First-principles data

Compound; Space group; Case; Theory; Result
cubic Mg4Rh4Pd3P6; Pm-3n, cubic; -; DFT-r2SCAN; "crystallographic density Dx 6.77 g/cc; signed distance to the hull of all other phases (positive above) 58 meV/atom; cohesive energy per atom 4.32 eV per atom; Fermi-level density of states 0.42 per eV per atom"
tetragonal RbNaMoO4; I-4, tetragonal; -; DFT-r2SCAN; "crystallographic density Dx 3.18 g/cc; cohesive energy per atom 4.90 eV per atom"
tetragonal TiIr2Be2; I4/mmm, tetragonal; -; DFT-r2SCAN; "crystallographic density Dx 12.08 g/cc; signed distance to the hull of all other phases (positive above) 173 meV/atom; cohesive energy per atom 5.93 eV per atom; Fermi-level density of states 0.07 per eV per atom"
cubic SrLaIr; F-43m, cubic; -; DFT-PBE; "crystallographic density Dx 7.57 g/cc; signed distance to the hull of all other phases (positive above) 111 meV/atom; cohesive energy per atom 4.75 eV per atom; Fermi-level density of states 0.55 per eV per atom"
Li2PdH2; I4/mmm; -; DFT-r2SCAN; "crystallographic density Dx 4.15 g/cc; signed distance to the hull of all other phases (positive above) -37 meV/atom; cohesive energy per atom 2.85 eV per atom; Fermi-level density of states 0.07 per eV per atom"
Pr3PtP2; Cmcm; -; DFT-r2SCAN; "crystallographic density Dx 7.22 g/cc; Fermi-level density of states 0.377 per eV per atom"
orthorhombic Cu3TaTe2Se2; Cmm2, orthorhombic; -; r2SCAN+D4; "crystallographic density Dx 6.76 g/cc; signed distance to the hull of all other phases (positive above) 2 meV/atom"
YAgS2; Pnma; -; r2SCAN+rVV10; "crystallographic density Dx 4.83 g/cc; signed distance to the hull of all other phases (positive above) -9 meV/atom; cohesive energy per atom 4.98 eV per atom"
RbPtGe2Sb; I4mm; -; r2SCAN+rVV10; "crystallographic density Dx 7.80 g/cc; signed distance to the hull of all other phases (positive above) 99 meV/atom; cohesive energy per atom 3.91 eV per atom; Fermi-level density of states 0.36 per eV per atom"
monoclinic Rb2ScInO4; Pm, monoclinic; -; DFT-r2SCAN; "crystallographic density Dx 5.41 g/cc; signed distance to the hull of all other phases (positive above) 46 meV/atom; cohesive energy per atom 4.70 eV per atom"
cubic Ce3InN; Pm-3m, cubic; spin polarization neglected; DFT-PBE; "crystallographic density Dx 7.70 g/cc; cohesive energy per atom 4.93 eV per atom; Fermi-level density of states 3.55 per eV per atom"
monoclinic Sm4Mg3Co2; P2/m, monoclinic; -; DFT-r2SCAN; "crystallographic density Dx 5.81 g/cc; signed distance to the hull of all other phases (positive above) 18 meV/atom; Fermi-level density of states 0.75 per eV per atom"
TlBiF8; P-1; -; r2SCAN+rVV10; "crystallographic density Dx 6.80 g/cc; signed distance to the hull of all other phases (positive above) 25 meV/atom; cohesive energy per atom 3.19 eV per atom"
orthorhombic Mg2NbN3; Immm, orthorhombic; -; DFT-r2SCAN; "crystallographic density Dx 4.93 g/cc; signed distance to the hull of all other phases (positive above) 44 meV/atom; cohesive energy per atom 5.23 eV per atom"
Ge2SeS; P21/m; -; rev-vdW-DF2; "crystallographic density Dx 4.78 g/cc; signed distance to the hull of all other phases (positive above) 10 meV/atom"
Ac2ZnGeO6; Fm-3m; -; DFT-r2SCAN; "crystallographic density Dx 9.24 g/cc; signed distance to the hull of all other phases (positive above) 14 meV/atom; cohesive energy per atom 5.75 eV per atom"